Ti3NbSn2N2 (P3m1) | r2SCAN meta-GGA | interband ε2 (0.5 eV) 48 | interband ε2 (0.75 eV) 42 | interband ε2 (1 eV) 31 | interband ε2 (1.25 eV) 32 | interband ε2 (1.5 eV) 24 | interband ε2 (2 eV) 16
ordered SrMg2Sn0.5Ge1.5 (P-4m2) | r2SCAN meta-GGA | interband ε2 (0.5 eV) 22 | interband ε2 (0.75 eV) 7.3 | interband ε2 (1 eV) 4.7 | interband ε2 (1.25 eV) 4.4 | interband ε2 (1.5 eV) 5.0 | interband ε2 (2 eV) 12